DFT results

Formula  Space group  Functional  Remark  Result
rhombohedral BaCaPI  R3m  DFT-PBEsol  doubtful  hole conductivity effective mass (directional harmonic mean) 0.774 m_0
monoclinic ordered HfS1.5Se0.5  C2/m  vdW-DF-C09  -  hole conductivity effective mass (directional harmonic mean) 0.308 m_0
tetragonal Cu2Bi2O2SSe  P4mm  mTASK  -  hole conductivity effective mass (directional harmonic mean) 0.750 m_0
cubic Cs2SiH6  Fm-3m  DFT-PBEsol  -  hole conductivity effective mass (directional harmonic mean) 1.785 m_0; Voigt–Reuss–Hill shear modulus 9.41 GPa; Young's modulus E in the Hill approximation 24.15 GPa; c11 30.31 GPa; c12 12.79 GPa; c44 9.87 GPa
HfSnGe2O8  Imm2  DFT-PBEsol  -  hole conductivity effective mass (directional harmonic mean) 1.570 m_0; Voigt–Reuss–Hill shear modulus 97.92 GPa; Young's modulus E in the Hill approximation 253.8 GPa; ν (Hill average) 0.296; longitudinal wave velocity of the polycrystalline aggregate 6.837 km/s
triclinic ordered SrSe1.5S1.5  P1  DFT-PBEsol  -  hole conductivity effective mass (directional harmonic mean) 0.437 m_0; Voigt–Reuss–Hill shear modulus 12.67 GPa; Young's modulus E in the Hill approximation 33.92 GPa; maximum zone-centre phonon frequency ω_max of the modelled cell 357.0 cm^-1; enthalpy of mixing ΔH_mix from the Pc end members SrSe3 and SrS3 2.832 meV per atom; ν (Hill average) 0.338
rhombohedral Cs3SbTe3  R3m  DFT-PBEsol  -  hole conductivity effective mass (directional harmonic mean) 1.144 m_0; Voigt–Reuss–Hill shear modulus 6.42 GPa; Young's modulus E in the Hill approximation 16.20 GPa; c11 17.35 GPa; c12 5.14 GPa
rhombohedral BaAsH  R3m  DFT-PBEsol  -  hole conductivity effective mass (directional harmonic mean) 0.258 m_0; Voigt–Reuss–Hill shear modulus 17.70 GPa; Young's modulus E in the Hill approximation 44.95 GPa; c11 61.24 GPa; c12 21.64 GPa